Relaxed structures from a DFT study of the reaction HCOOH* → COOH* + H* on Ir(111) precovered with 3.9 CO per nm²

They can include metastable forms and reference structures, such as a clean host or a free molecule. Learned potentials proposed many of the starting structures, and made any amorphous part.

A slab (C4Ir96O4), relaxed in rev-vdW-DF2 with the first 64 atoms held:
104
Lattice="10.9144 0 0 -5.4572 9.4522 0 0 0 27.5" pbc="T T F"
Ir 1.364 0.788 6
Ir 4.093 0.788 6
Ir 6.822 0.788 6
Ir 9.55 0.788 6
Ir 0 3.151 6
Ir 2.729 3.151 6
Ir 5.457 3.151 6
Ir 8.186 3.151 6
Ir -1.364 5.514 6
Ir 1.364 5.514 6
Ir 4.093 5.514 6
Ir 6.822 5.514 6
Ir -2.729 7.877 6
Ir 0 7.877 6
Ir 2.729 7.877 6
Ir 5.457 7.877 6
Ir 0 0 8.228
Ir 2.729 0 8.228
Ir 5.457 0 8.228
Ir 8.186 0 8.228
Ir -1.364 2.363 8.228
Ir 1.364 2.363 8.228
Ir 4.093 2.363 8.228
Ir 6.822 2.363 8.228
Ir -2.729 4.726 8.228
Ir 0 4.726 8.228
Ir 2.729 4.726 8.228
Ir 5.457 4.726 8.228
Ir -4.093 7.089 8.228
Ir -1.364 7.089 8.228
Ir 1.364 7.089 8.228
Ir 4.093 7.089 8.228
Ir 0 1.575 10.456
Ir 2.729 1.575 10.456
Ir 5.457 1.575 10.456
Ir 8.186 1.575 10.456
Ir -1.364 3.938 10.456
Ir 1.364 3.938 10.456
Ir 4.093 3.938 10.456
Ir 6.822 3.938 10.456
Ir -2.729 6.301 10.456
Ir 0 6.301 10.456
Ir 2.729 6.301 10.456
Ir 5.457 6.301 10.456
Ir -4.093 8.665 10.456
Ir -1.364 8.665 10.456
Ir 1.364 8.665 10.456
Ir 4.093 8.665 10.456
Ir 1.364 0.788 12.684
Ir 4.093 0.788 12.684
Ir 6.822 0.788 12.684
Ir 9.55 0.788 12.684
Ir 0 3.151 12.684
Ir 2.729 3.151 12.684
Ir 5.457 3.151 12.684
Ir 8.186 3.151 12.684
Ir -1.364 5.514 12.684
Ir 1.364 5.514 12.684
Ir 4.093 5.514 12.684
Ir 6.822 5.514 12.684
Ir -2.729 7.877 12.684
Ir 0 7.877 12.684
Ir 2.729 7.877 12.684
Ir 5.457 7.877 12.684
Ir 5.466 0.009 14.912
Ir 8.186 0.014 14.913
Ir 6.824 2.342 14.933
Ir 1.364 2.359 14.898
Ir 4.105 2.35 14.9
Ir 9.546 2.355 14.905
Ir -2.724 4.719 14.895
Ir 0 4.74 14.906
Ir 2.729 4.725 14.887
Ir 5.469 4.716 14.893
Ir -4.083 7.104 14.905
Ir -1.351 7.091 14.905
Ir 1.355 7.091 14.909
Ir 4.095 7.097 14.892
Ir -5.448 9.445 14.904
Ir -2.728 9.439 14.906
Ir 0.032 1.59 17.06
Ir 2.716 1.586 17.055
Ir -1.359 3.94 17.062
Ir 1.389 3.923 17.066
Ir 4.09 3.959 17.071
Ir 6.824 3.966 17.067
Ir -2.726 6.275 17.067
Ir 2.761 6.287 17.067
Ir 5.458 6.28 17.061
Ir 1.385 8.643 17.066
Ir 4.095 8.628 17.066
Ir -1.354 8.654 17.06
Ir 5.436 1.573 17.296
Ir 8.228 1.568 17.298
Ir 0.013 6.289 17.311
Ir -4.087 8.656 17.312
C 5.261 1.548 19.134
C 8.407 1.568 19.136
C 0.016 6.3 19.155
C -4.08 8.652 19.156
O 5.147 1.529 20.285
O 8.523 1.57 20.285
O 0.019 6.306 20.31
O -4.074 8.647 20.312
